Simulation summary

Compound & Space group & Case & Theory & Remark & Result \\
\hline
GaAl3P4 & P-43m & Cd on Al's site, an ordered alloy & DD-RSH-CAM & - & distance from the Cd atom to its nearest neighbour, P (charge 0) 2.49 Å; displacement of the Cd atom from the lattice site (charge 0) 0.09 Å; distance from the Cd atom to its nearest neighbour, P (charge -1) 2.52 Å; displacement of the Cd atom from the lattice site (charge -1) 0.01 Å \\
Fd-3m Ge_(1−x)Be_x with x = 1.56% (6.8×10²⁰ substitutional Be atoms per cm³) & - & non-SOC calculation, ordered array of neutral impurities, host at its undoped r2SCAN lattice constants, conduction band edge defined at L & r²SCAN & the same calculation in HSE06 missed its lab check & rise of the absorption edge 0.930 eV; optical effective mass of the holes 0.318 m_e; unscreened plasma energy 2.43 eV \\
wurtzite AlN(0001) capacitor with short-circuited Nb(111) electrodes & - & 8 cation planes thick, bcc Nb strained to fit the film, abrupt single-domain model, at the interface that the polarization points toward & r²SCAN+rVV10 & not checked against measurements; an electrode reconstructed; the film reconstructed here & distance from the film's outermost cations to the electrode's first plane 2.01 Å; buckling of the electrode's first plane 0.00 Å; Bader charge of the nearer half of the electrode -0.63 e/nm²; mean Bader charge of the film's outermost N -2.40 e; greatest height of the film's N beyond its outermost cations -0.55 Å \\
a-InGaO (In:Ga = 1:5) & - & Ga atom (neighbours O at 1.84, 1.85, 1.87 and 1.87 Å; nearest metal Ga at 3.04 Å; 4.63 Å from the defect) at an O vacancy (charge +1; the missing O was bonded to 1 In and 2 Ga; nearest metals In at 2.1 Å, Ga at 2.2 Å, Ga at 2.4 Å, Ga at 2.8 Å and Ga at 2.8 Å) & LAK on r²SCAN geometries & not checked against measurements; a learned potential made the glass; the isotropic part lacks core polarization; this form is never the stable one in HSE06 & isotropic ⁶⁹Ga hyperfine coupling 96.0 MHz; principal ⁶⁹Ga hyperfine value (smallest in size) 92.0 MHz; principal ⁶⁹Ga hyperfine value (middle in size) 93.0 MHz; principal ⁶⁹Ga hyperfine value (largest in size) 104 MHz \\
hydroxylated m-HfO$_2$(-111) with 2.3 terminal and 2.3 bridging OH groups per nm² & - & band of the Si-O stretch of O bonded to Hf and Si (one mode per cell) at the reacting site after the step O-H* + SiCl4 → O-SiCl3* + HCl, 1.3 nm² per periodic cell & rev-vdW-DF2 & the product may have lower forms & mean length of the stretching bonds 1.643 Å \\
polar Pca2_1 Hf$_{0.5}$Zr$_{0.5}$O$_2$(001) slab between the O faces of two RuO$_2$(100) electrodes shorted together & - & 8 cation planes thick, ordered alloy, rutile RuO2 strained to fit the film, abrupt single-domain model, polarization counted from cubic fluorite, with 1/2 O removed for each outermost cation at its top interface, polarized toward the top interface, polarity named as it started & r²SCAN+rVV10 & not checked against measurements; the film didn't stay uniform, so its phase and any polarization are only the starting ones; the relaxation didn't fully converge; an electrode reconstructed; an energy is sensitive to spin; the reference film became distorted at an interface; includes any change in the interface's reconstruction & energy change from the stoichiometric interface (relative to O2 at 0 K, uncorrected) 3.22 eV per O removed \\
amorphous In-Ga-Zn-O (In:Ga:Zn = 1:2:1) & - & 13 non-hydroxyl O atoms (those within 4 Å of the defect) at interstitial H (charge +1; as a hydroxyl; nearest metals Ga at 2.5 Å, Zn at 2.5 Å, Zn at 2.6 Å, In at 2.8 Å and Ga at 3.0 Å) & r²SCAN & not checked against measurements; a learned potential made the glass; without the cell's charged background, about 0.2 eV higher per unit of positive charge & mean initial-state O 1s binding-energy shift (relative to the same atoms without the defect) -0.01 eV \\
Al(CH$_2$CHCH$_2$)(C$_2$H$_5$)$_2$(a) → Al(C$_2$H$_5$)$_2$(a) + CH$_2$CHCH$_2$(a) at the Al-terminated NiAl(100) surface & - & - & r²SCAN+rVV10//rev-vdW-DF2 & this method puts whole depositions too far uphill & reaction energy (each species adsorbed separately) -0.66 eV \\
pristine (110) face of RuAl & - & ordered monolayer of the phosphonic acid C6H2F5O3P (R-PO(OH)2 → RPO3H* + ½ H2, R = pentafluorophenyl), 3.19 molecules/nm², 2 per cell & r²SCAN+rVV10 on rev-vdW-DF2 geometries & not checked against measurements; r2SCAN+rVV10's magnetism here may be an artefact & reaction energy per molecule (from the uncoated surface and the gas, negative if favourable) -2.48 eV; work function of the uncoated surface 4.82 eV \\
perovskite compound BaZrO$_3$ & - & (110) film at -2% biaxial strain, space group Imma, pseudocubic axes a ≤ b & r²SCAN+rVV10 & this method missed its lab check; r2SCAN+rVV10 missed a lab check of how strain shifts anatase's soft mode & soft-mode share of the ionic permittivity along b 0.17 \\
a free-standing (010) film of 6 cation layers cut from polar orthorhombic (Pca21) ZrO2 & - & polar axis c, 2×1 cell, bare, doped with 1 Al for Zr and 1 interstitial H per 54 Å² cell, dopants in the second cation layer & one-shot HSE06 on r²SCAN+rVV10 orbitals and geometries & the same calculation in r2SCAN+rVV10 missed its lab check & segregation energy from the film's middle (negative if favorable) -0.829 eV per Al \\
monoclinic ZrO2 & P21/c & C on O's site next to N on O's site, charge +2, spin 1/2, on the O site with 3 Zr at a mean 2.09 Å and the O site with 3 Zr at a mean 2.09 Å, about C1 symmetry, nucleus: Zr with 6 O at 2.04 to 2.29 Å and 1 C at 2.41 Å, 2.41 Å from the atom with the most spin & DD-PBE0 on HSE06 geometries & hardly checked against measurements for such a metal; much of the isotropic part may be the PAW potential's error; the isotropic part is numerically unsure by about 3 MHz; the orbital term is left out, and may be large; the isotropic part lacks core polarization & isotropic ⁹¹Zr hyperfine coupling a -21.5 MHz \\